DFT results

| compound | case | method | remark | mean cation Bader charge QB in cation layer 1 from the positively polarised surface [e] | mean cation Bader charge QB in cation layer 2 from the positively polarised surface [e] | mean cation Bader charge QB in cation layer 3 from the positively polarised surface [e] | mean cation Bader charge QB in cation layer 4 from the positively polarised surface [e] | mean cation Bader charge QB in cation layer 5 from the positively polarised surface [e] | mean cation Bader charge QB in cation layer 6 from the positively polarised surface [e] |
|---|---|---|---|---|---|---|---|---|---|
| unsupported 8-cation-layer (011) slab cleaved from ferroelectric o-Hf0.5Zr0.5O2 (Pca21) | [001] polar axis, layer-by-layer Hf/Zr ordering, biaxial strain ε = -1.5%, adsorbate-free | r2SCAN+rVV10 | not checked against measurements; it may have no barrier to the lower form; only metastable | 2.57 | 2.65 | 2.66 | 2.66 | 2.65 | 2.66 |